Relaxed structures from a DFT study of interstitial W at the perfect screw dislocation in Si (Fd-3m)

They can include metastable forms and reference structures, such as a clean host or a free molecule. Learned potentials proposed many of the starting structures, and made any amorphous part.

The defect in the dipole's cell (Si576W, charge -1, net moment 1 μB), relaxed in r2SCAN:
577
Lattice="20.3435 -18.8596 1.9249 19.8426 18.8596 -1.9245 0 0 15.3992" pbc="T T T"
Si 28.881 9.852 -0.909
Si 13.286 8.954 -0.721
Si 26.649 9.094 -0.714
Si 13.281 6.601 -0.644
Si 15.506 9.761 -0.581
Si 15.505 12.117 -0.564
Si 24.41 13.014 -0.571
Si 17.768 5.87 -0.472
Si 24.435 5.93 -0.521
Si 19.986 6.679 -0.454
Si 19.975 9.036 -0.5
Si 22.196 9.844 -0.534
Si 22.188 12.203 -0.485
Si 17.72 12.929 -0.459
Si 17.799 3.517 -0.327
Si 17.697 15.286 -0.327
Si 19.907 16.102 -0.295
Si 15.748 0.363 -0.031
Si 39.065 0.386 0.007
Si 19.832 18.452 -0.034
Si 13.579 -0.451 0.05
Si 5.587 0.439 0.086
Si 28.753 0.566 0.251
Si 24.643 -3.511 0.377
Si 13.511 -2.808 0.364
Si 5.476 2.782 0.364
Si 34.518 3.475 0.433
Si 26.862 -2.706 0.505
Si 32.298 2.66 0.596
Si 7.711 3.501 0.608
Si 11.308 -6.01 0.736
Si 11.323 -3.693 0.654
Si 7.704 5.873 0.699
Si 29.146 -6.695 0.814
Si 30.008 6.704 0.914
Si 9.922 6.638 1.04
Si 9.922 8.998 0.954
Si 30.017 9.058 0.964
Si 9.05 -6.657 1.072
Si 31.386 -5.987 1.132
Si 31.398 -3.645 1.173
Si 27.758 6.019 1.186
Si 12.165 9.723 1.169
Si 12.206 2.677 1.346
Si 27.751 3.697 1.251
Si 14.41 5.842 1.334
Si 25.539 9.87 1.251
Si 25.54 12.23 1.309
Si 6.761 -2.662 1.386
Si 16.636 6.638 1.426
Si 23.324 6.709 1.414
Si 16.628 8.994 1.368
Si 23.317 9.068 1.378
Si 18.848 9.801 1.423
Si 14.388 12.869 1.353
Si 4.541 -3.484 1.502
Si 33.596 -2.822 1.477
Si 25.571 2.793 1.537
Si 14.428 3.484 1.485
Si 21.106 5.901 1.482
Si 18.837 12.157 1.463
Si 21.055 12.966 1.462
Si 10.288 -0.544 1.608
Si 18.923 2.733 1.636
Si 21.133 3.544 1.618
Si 21.025 15.32 1.603
Si 33.545 -0.471 1.795
Si 25.511 0.43 1.844
Si 23.345 -0.383 1.915
Si 2.182 0.412 1.917
Si 12.411 0.355 1.884
Si 19.007 0.383 1.908
Si 35.742 0.351 1.917
Si 16.797 -0.431 1.956
Si 6.67 -0.338 2.033
Si 19.154 -16.124 2.199
Si 21.363 -15.31 2.213
Si 21.285 -3.542 2.201
Si 16.843 -2.783 2.187
Si 23.494 -2.728 2.241
Si 21.342 -12.955 2.342
Si 19.092 -6.702 2.34
Si 21.309 -5.897 2.344
Si 14.628 -3.585 2.295
Si 35.655 2.695 2.299
Si 4.347 3.567 2.292
Si 16.879 -12.219 2.395
Si 23.56 -12.156 2.41
Si 16.875 -9.861 2.438
Si 23.56 -9.799 2.438
Si 19.097 -9.059 2.388
Si 14.637 -5.939 2.431
Si 14.655 -13.02 2.498
Si 25.784 -6.646 2.497
Si 28.024 -3.527 2.531
Si 10.156 -2.765 2.521
Si 25.78 -8.999 2.568
Si 12.42 -6.732 2.648
Si 31.168 3.48 2.645
Si 12.414 -9.078 2.651
Si 28.019 -5.89 2.674
Si 28.763 0.584 2.693
Si 8.808 2.866 2.656
Si 31.153 5.851 2.752
Si 8.707 0.561 2.934
Si 28.894 9.842 2.94
Si 30.267 -2.885 3.047
Si 11.057 5.843 3.036
Si 32.517 -6.798 3.072
Si 7.932 -5.85 3.06
Si 28.912 2.875 3.083
Si 7.945 -3.484 3.168
Si 11.059 3.478 3.179
Si 13.284 6.625 3.222
Si 26.657 6.744 3.161
Si 13.278 8.985 3.152
Si 26.658 9.095 3.151
Si 24.445 5.932 3.335
Si 19.971 9.03 3.349
Si 15.508 9.762 3.279
Si 22.191 9.838 3.316
Si 15.503 12.114 3.301
Si 24.405 13.003 3.275
Si 34.724 -3.645 3.382
Si 17.76 5.865 3.379
Si 19.98 6.673 3.395
Si 22.185 12.195 3.363
Si 17.717 12.931 3.397
Si 36.919 -2.799 3.54
Si 3.391 -2.719 3.486
Si 15.569 2.696 3.47
Si 17.787 3.509 3.521
Si 24.467 3.574 3.464
Si 17.692 15.288 3.53
Si 22.258 2.765 3.563
Si 19.901 16.104 3.562
Si 30.404 -0.647 3.731
Si 26.789 -0.339 3.717
Si 3.232 -0.379 3.83
Si 36.855 -0.446 3.816
Si 32.516 0.323 3.805
Si 15.617 0.355 3.829
Si 22.331 0.416 3.845
Si 19.818 18.453 3.845
Si 13.389 -0.458 3.933
Si 20.133 -0.401 3.864
Si 5.399 0.436 3.905
Si 39.061 0.373 3.856
Si 22.478 -16.099 4.117
Si 17.965 -3.569 4.127
Si 20.179 -2.754 4.103
Si 18.025 -15.351 4.161
Si 24.647 -3.494 4.22
Si 13.496 -2.801 4.213
Si 5.464 2.793 4.216
Si 18.001 -12.993 4.298
Si 24.677 -12.94 4.339
Si 20.221 -12.186 4.279
Si 20.218 -9.828 4.315
Si 22.44 -9.024 4.349
Si 15.761 -6.725 4.342
Si 22.439 -6.664 4.293
Si 17.981 -5.924 4.261
Si 26.867 -2.681 4.326
Si 34.509 3.462 4.292
Si 15.759 -9.083 4.381
Si 24.661 -5.86 4.379
Si 13.538 -12.24 4.472
Si 26.902 -12.163 4.503
Si 13.54 -9.886 4.527
Si 26.902 -9.81 4.51
Si 11.262 -3.519 4.467
Si 32.301 2.634 4.476
Si 7.652 3.682 4.496
Si 11.268 -5.893 4.571
Si 7.665 6 4.566
Si 29.132 -9.063 4.747
Si 29.133 -6.709 4.668
Si 30.034 6.644 4.749
Si 9.926 9.021 4.807
Si 30.026 9.013 4.799
Si 9.051 -6.655 4.925
Si 9.919 6.663 4.886
Si 31.391 -6.057 4.963
Si 31.388 -3.745 4.983
Si 27.8 5.919 5.029
Si 12.153 9.781 5.046
Si 27.818 3.563 5.097
Si 25.533 9.874 5.103
Si 6.768 -2.689 5.209
Si 12.215 2.646 5.224
Si 14.411 5.826 5.185
Si 16.629 8.991 5.224
Si 23.315 9.065 5.227
Si 25.531 12.228 5.164
Si 14.384 12.884 5.217
Si 4.547 -3.5 5.344
Si 33.591 -2.914 5.296
Si 14.436 3.464 5.341
Si 21.104 5.902 5.33
Si 16.634 6.634 5.281
Si 23.321 6.708 5.262
Si 18.85 9.8 5.274
Si 18.843 12.157 5.313
Si 21.062 12.969 5.312
Si 25.61 2.787 5.383
Si 21.036 15.326 5.449
Si 8.688 0.531 5.456
Si 18.918 2.733 5.48
Si 21.13 3.547 5.463
Si 33.619 -0.589 5.639
Si 6.567 -0.367 5.739
Si 18.987 0.381 5.73
Si 25.783 0.447 5.707
Si 16.794 -0.436 5.756
Si 23.535 -0.364 5.773
Si 35.758 0.332 5.799
Si 2.183 0.412 5.816
Si 12.304 0.323 5.877
Si 16.835 -2.786 6.026
Si 30.056 -0.716 6.05
Si 19.133 -16.137 6.059
Si 21.35 -15.327 6.067
Si 14.623 -3.594 6.139
Si 21.315 -3.527 6.058
Si 23.537 -2.711 6.104
Si 4.347 3.571 6.147
Si 21.336 -12.971 6.195
Si 16.873 -12.223 6.248
Si 19.098 -9.055 6.241
Si 19.101 -6.696 6.195
Si 21.323 -5.885 6.198
Si 35.602 2.672 6.182
Si 23.556 -12.17 6.263
Si 16.876 -9.862 6.292
Si 23.552 -9.817 6.289
Si 25.765 -6.687 6.343
Si 14.636 -5.948 6.27
Si 14.652 -13.032 6.359
Si 25.776 -9.042 6.413
Si 12.412 -6.729 6.447
Si 27.962 -3.57 6.363
Si 8.819 2.753 6.362
Si 12.41 -9.086 6.47
Si 27.98 -5.917 6.523
Si 10.165 -2.879 6.513
Si 31.191 3.443 6.581
Si 31.159 5.823 6.616
Si 30.184 -2.916 6.773
Si 10.268 -0.574 6.785
Si 28.891 9.827 6.766
Si 7.916 -5.851 6.91
Si 11.041 5.843 6.877
Si 32.491 -6.72 6.97
Si 7.915 -3.488 7.042
Si 28.946 2.792 6.985
Si 11.03 3.476 7
Si 26.666 6.718 6.978
Si 13.281 8.967 6.987
Si 26.661 9.07 6.981
Si 13.278 6.61 7.061
Si 15.504 9.765 7.131
Si 24.411 13.012 7.131
Si 34.714 -3.632 7.245
Si 31.961 -0.108 7.22
Si 17.768 5.871 7.231
Si 24.448 5.923 7.174
Si 19.987 6.678 7.246
Si 19.977 9.035 7.201
Si 22.197 9.842 7.167
Si 15.502 12.121 7.155
Si 22.189 12.201 7.215
Si 17.72 12.928 7.244
Si 3.41 -2.719 7.329
Si 15.587 2.7 7.326
Si 24.472 3.567 7.301
Si 36.91 -2.794 7.398
Si 22.259 2.762 7.401
Si 17.798 3.517 7.374
Si 17.697 15.283 7.373
Si 19.907 16.102 7.405
Si 22.324 0.408 7.634
Si 13.576 -0.453 7.748
Si 3.364 -0.376 7.687
Si 20.11 -0.404 7.682
Si 36.831 -0.445 7.703
Si 15.743 0.36 7.667
Si 39.028 0.378 7.72
Si 29.091 0.572 7.737
Si 19.836 18.454 7.659
Si 26.879 -0.306 7.752
Si 5.589 0.443 7.786
Si 20.171 -2.755 7.943
Si 22.475 -16.095 7.976
Si 17.985 -15.365 8.023
Si 17.957 -3.565 7.971
Si 20.211 -12.192 8.127
Si 22.449 -6.66 8.146
Si 17.972 -5.922 8.108
Si 24.686 -3.485 8.083
Si 13.509 -2.811 8.062
Si 5.48 2.786 8.063
Si 17.987 -13.005 8.152
Si 24.683 -12.934 8.198
Si 20.218 -9.832 8.165
Si 15.753 -9.082 8.231
Si 22.441 -9.021 8.199
Si 15.752 -6.725 8.192
Si 24.675 -5.851 8.229
Si 26.915 -2.664 8.215
Si 34.397 3.406 8.18
Si 13.525 -12.229 8.324
Si 7.714 3.507 8.307
Si 26.901 -12.132 8.402
Si 13.527 -9.865 8.374
Si 26.907 -9.781 8.388
Si 11.308 -6.016 8.431
Si 11.322 -3.698 8.351
Si 7.709 5.882 8.399
Si 29.144 -6.668 8.513
Si 32.146 2.577 8.537
Si 29.144 -9.032 8.602
Si 30.017 6.684 8.585
Si 30.017 9.039 8.642
Si 9.925 6.652 8.739
Si 9.926 9.017 8.651
Si 9.054 -6.676 8.757
Si 31.344 -5.838 8.827
Si 31.328 -3.426 8.869
Si 27.791 3.624 8.924
Si 27.779 5.961 8.881
Si 12.156 9.78 8.858
Si 25.548 9.854 8.947
Si 12.206 2.675 9.044
Si 14.413 5.838 9.029
Si 25.545 12.218 9.007
Si 33.591 -2.788 9.137
Si 6.761 -2.66 9.085
Si 16.636 6.639 9.128
Si 23.331 6.704 9.107
Si 16.628 8.995 9.073
Si 23.322 9.063 9.075
Si 18.849 9.801 9.123
Si 14.374 12.922 9.056
Si 4.543 -3.485 9.203
Si 25.591 2.789 9.231
Si 14.429 3.481 9.183
Si 21.111 5.9 9.178
Si 18.84 12.157 9.163
Si 21.057 12.965 9.162
Si 10.288 -0.547 9.306
Si 18.926 2.731 9.331
Si 21.139 3.543 9.309
Si 21.028 15.32 9.3
W 31.144 0.433 9.355
Si 33.44 -0.452 9.494
Si 25.579 0.432 9.533
Si 16.794 -0.434 9.649
Si 23.398 -0.382 9.606
Si 2.184 0.415 9.611
Si 12.409 0.353 9.582
Si 19.002 0.381 9.595
Si 35.652 0.374 9.636
Si 6.674 -0.337 9.731
Si 19.133 -16.129 9.906
Si 21.349 -15.311 9.915
Si 21.295 -3.542 9.901
Si 16.84 -2.786 9.882
Si 23.509 -2.727 9.94
Si 21.339 -12.954 10.042
Si 19.09 -6.708 10.04
Si 21.31 -5.898 10.044
Si 14.626 -3.588 9.991
Si 35.622 2.716 10.019
Si 4.353 3.574 9.988
Si 16.842 -12.248 10.1
Si 23.56 -12.148 10.11
Si 16.861 -9.881 10.14
Si 23.569 -9.788 10.138
Si 19.086 -9.069 10.088
Si 14.635 -5.942 10.127
Si 14.61 -13.069 10.208
Si 25.808 -6.614 10.2
Si 28.078 -3.458 10.25
Si 10.156 -2.769 10.218
Si 12.412 -9.085 10.343
Si 25.79 -8.974 10.268
Si 12.418 -6.737 10.343
Si 28.048 -5.836 10.38
Si 8.812 2.866 10.354
Si 31.105 3.651 10.429
Si 31.113 5.977 10.502
Si 8.709 0.561 10.633
Si 28.892 9.84 10.624
Si 32.497 -6.72 10.75
Si 7.934 -5.859 10.748
Si 11.059 5.846 10.73
Si 28.873 0.547 10.786
Si 28.896 2.881 10.835
Si 13.279 8.992 10.827
Si 26.665 9.073 10.848
Si 7.946 -3.491 10.861
Si 30.274 -2.632 10.864
Si 11.062 3.48 10.876
Si 13.286 6.63 10.908
Si 26.668 6.714 10.854
Si 24.446 5.929 11.031
Si 19.974 9.029 11.047
Si 15.504 9.78 10.975
Si 22.195 9.836 11.013
Si 15.495 12.139 10.993
Si 24.408 13.001 10.969
Si 34.705 -3.577 11.079
Si 17.763 5.861 11.076
Si 19.982 6.672 11.091
Si 22.188 12.194 11.061
Si 17.716 12.938 11.09
Si 36.918 -2.782 11.232
Si 3.393 -2.718 11.184
Si 15.571 2.694 11.165
Si 17.788 3.506 11.217
Si 24.468 3.573 11.151
Si 17.693 15.295 11.22
Si 22.258 2.765 11.255
Si 19.904 16.106 11.257
Si 26.789 -0.353 11.437
Si 3.237 -0.378 11.523
Si 20.122 -0.403 11.545
Si 36.86 -0.429 11.486
Si 15.616 0.353 11.524
Si 22.316 0.413 11.509
Si 39.069 0.383 11.54
Si 19.831 18.455 11.529
Si 13.388 -0.46 11.63
Si 5.403 0.437 11.601
Si 32.424 0.577 11.616
Si 22.484 -16.095 11.809
Si 17.962 -3.568 11.822
Si 20.174 -2.755 11.794
Si 18.004 -15.349 11.868
Si 24.652 -3.49 11.928
Si 13.495 -2.803 11.91
Si 5.468 2.794 11.911
Si 17.994 -12.991 11.997
Si 24.684 -12.932 12.035
Si 20.217 -12.183 11.976
Si 20.219 -9.826 12.013
Si 22.442 -9.02 12.048
Si 15.761 -6.72 12.039
Si 22.444 -6.661 11.992
Si 17.979 -5.922 11.957
Si 26.877 -2.68 12.043
Si 34.503 3.528 12.013
Si 15.757 -9.075 12.079
Si 24.667 -5.852 12.081
Si 30.39 -0.502 12.11
Si 13.524 -12.218 12.177
Si 26.908 -12.149 12.2
Si 13.539 -9.87 12.226
Si 26.914 -9.793 12.208
Si 11.261 -3.521 12.165
Si 7.654 3.682 12.192
Si 11.267 -5.895 12.267
Si 32.251 2.84 12.26
Si 7.668 6.001 12.262
Si 29.144 -9.039 12.446
Si 29.156 -6.678 12.364
Si 29.992 6.729 12.477
Si 9.931 9.02 12.5
Si 30.005 9.073 12.518
Si 9.049 -6.658 12.615
Si 9.922 6.663 12.582
Si 31.403 -5.989 12.666
Si 31.42 -3.656 12.709
Si 12.165 9.762 12.726
Si 27.783 3.552 12.842
Si 27.783 5.921 12.759
Si 25.533 9.874 12.793
Si 6.77 -2.693 12.905
Si 12.216 2.646 12.922
Si 14.411 5.826 12.875
Si 16.629 8.991 12.913
Si 23.315 9.066 12.926
Si 25.531 12.228 12.859
Si 14.382 12.923 12.909
Si 4.549 -3.501 13.041
Si 33.599 -2.771 13.007
Si 14.437 3.465 13.036
Si 21.103 5.903 13.027
Si 16.635 6.632 12.975
Si 23.32 6.708 12.958
Si 18.85 9.801 12.97
Si 18.841 12.16 13.007
Si 21.062 12.969 13.008
Si 25.572 2.787 13.09
Si 21.035 15.326 13.146
Si 8.688 0.53 13.154
Si 18.917 2.733 13.177
Si 21.128 3.547 13.157
Si 33.638 -0.403 13.34
Si 6.567 -0.37 13.437
Si 18.985 0.382 13.42
Si 25.679 0.435 13.359
Si 16.792 -0.434 13.452
Si 23.46 -0.373 13.452
Si 2.192 0.413 13.507
Si 35.817 0.375 13.47
Si 12.307 0.322 13.576
Si 19.153 -16.127 13.744
Si 16.834 -2.784 13.723
Si 21.366 -15.317 13.758
Si 14.622 -3.59 13.837
Si 21.297 -3.531 13.753
Si 23.512 -2.717 13.796
Si 35.668 2.714 13.845
Si 4.351 3.569 13.843
Si 21.346 -12.961 13.888
Si 16.882 -12.198 13.947
Si 19.102 -9.046 13.939
Si 19.099 -6.691 13.892
Si 21.318 -5.887 13.894
Si 23.566 -12.159 13.958
Si 16.881 -9.843 13.99
Si 23.564 -9.803 13.986
Si 25.789 -6.66 14.043
Si 14.636 -5.942 13.969
Si 14.659 -12.983 14.061
Si 25.792 -9.022 14.112
Si 12.41 -6.718 14.148
Si 28.017 -3.517 14.083
Si 8.818 2.752 14.06
Si 12.405 -9.072 14.171
Si 28.017 -5.882 14.224
Si 10.166 -2.879 14.212
Si 31.104 3.564 14.263
Si 31.122 5.917 14.334
Si 10.27 -0.574 14.484
Si 32.515 -6.748 14.638
Si 7.917 -5.854 14.608
Si 30.273 -2.936 14.599
Si 30.424 -0.621 14.557
Si 11.041 5.84 14.574
Si 7.916 -3.491 14.74
Si 11.029 3.473 14.698
Si 26.642 6.748 14.681
Si 28.894 2.791 14.77
Si 34.712 -3.574 14.938
Si 3.409 -2.719 15.026
Si 15.587 2.704 15.026
Si 24.451 3.573 15.008
Si 36.925 -2.784 15.09
Si 22.241 2.766 15.104
Si 32.443 0.342 15.303
Si 22.293 0.412 15.332
Si 3.36 -0.377 15.386
Si 20.089 -0.404 15.381
Si 26.653 -0.379 15.391
Si 36.881 -0.434 15.371
Si 20.163 -2.754 15.643
Si 22.482 -16.094 15.669
Si 18.036 -15.336 15.707
Si 17.951 -3.563 15.671
Si 18.009 -12.981 15.842
Si 20.228 -12.18 15.823
Si 22.439 -6.667 15.842
Si 17.971 -5.918 15.808
Si 24.683 -12.936 15.895
Si 20.223 -9.825 15.861
Si 15.754 -9.073 15.931
Si 22.443 -9.024 15.896
Si 15.751 -6.718 15.892
Si 24.661 -5.87 15.927
Si 13.522 -12.207 16.028
Si 26.9 -12.14 16.099
Si 13.525 -9.847 16.076
Si 26.905 -9.791 16.086
Si 29.142 -9.054 16.299
